formula, space group, functional, result
RuBrCl5, C2/c, r2SCAN+rVV10, "electrons per atom (filled shells, Ru 4d) 6.3; band centre from the valence band top (filled shells, Ru 4d) -3.08 eV; electrons per atom (filled shells, Br 4p) 4.9; band centre from the valence band top (filled shells, Br 4p) -2.04 eV; electrons per atom (filled shells, Cl 3p) 5.2; band centre from the valence band top (filled shells, Cl 3p) -2.77 eV"
Hf-Nb-Ir compound HfNbIr6, P4/mmm, DFT-r2SCAN, "electrons per atom (filled shells, Hf 5d) 3.1; band centre from the Fermi level (filled shells, Hf 5d) -3.47 eV; electrons per atom (filled shells, Nb 4d) 4.1; band centre from the Fermi level (filled shells, Nb 4d) -3.55 eV; electrons per atom (filled shells, Ir 5d) 7.9; band centre from the Fermi level (filled shells, Ir 5d) -3.30 eV"